Calculated properties

vdW-DF3-opt1 predicts that La10PN (space group P2/m) has a calculated band gap of 0.00 eV. B3LYP predicts that gold monoiodide (AuI) (space group F-43m) has a calculated band gap of 0.90 eV.